wurtzite gallium nitride, defect pair of a Fe-for-Ga substitution and an As-for-N substitution (Fe_{Ga}–As_{N}), charge +2, spin 5/2, about Cs symmetry, nucleus: Fe with 3 N at 1.91 Å and 1 As at 2.32 Å, part of the defect and with the most spin; DD-PBE0 on HSE06 geometries (remark: transition-metal guests' couplings missed their lab check; a state with opposed spins is lower; not HSE06's ground state; the orbital term is left out, and may be large); isotropic ⁵⁷Fe hyperfine coupling constant A_iso: -8.83 MHz; anisotropic ⁵⁷Fe hyperfine coupling constant b (A∥ = a + 2b): -2.43 MHz